First-principles data

At the rVV10 level, monoclinic MoTaS2Se2 (P2/m, #10) shows an incompressibility of 51 GPa.

According to PET-OMat-S (machine-learned potential), cubic AgNi4S8 (F-43m, #216) has an incompressibility of 70 GPa.